First-principles data

With DFT-LDA, we obtain for HfTeSe (space group P3m1, no. 156) a DOS near EF (about ±0.4 eV) of 0.235 states/eV per atom. With DFT (PBEsol), we obtain for neutral Ta on the Hf site (Ta(Hf)) in Ta2HfC3 (space group P-3m1, no. 164) (24-atom cell) a DOS near EF (about ±0.4 eV) of 0.296 states/eV per atom. With revPBE, we obtain for PbSiGe2 (space group P-4m2, no. 115) a DOS near EF (about ±0.4 eV) of 0.133 states/eV per atom. Calculations on a (010) slab of PtRu2 (space group Immm, no. 71) (5.7 Å film) with LDA+SOC yield a DOS near EF (about ±0.2 eV) of 1.452 states/eV per atom. With DFT-LDA, we obtain for a thin (11-20)-oriented layer of Li (about 8 Å thick, with Ag for the outermost Li) a vacuum work function of 4.33 eV. With DFT-LDA, we obtain for the (010) surface of HfTiSi4 (space group Amm2) (5.4 Å film) a DOS near EF (about ±0.2 eV) of 0.796 states/eV per atom. With HSE06 hybrid DFT, we obtain for a thin (0001)-oriented layer of GaBa3N3 (about 8 Å thick (on the ordered crystal's own axes), with In for the outermost Ga) an EA of 2.09 eV. With PBE+D3, we obtain for a (100) slab of ZnCd2S2Se (space group I-4m2, no. 119) (8.1 Å film) an ionization energy of 5.68 eV.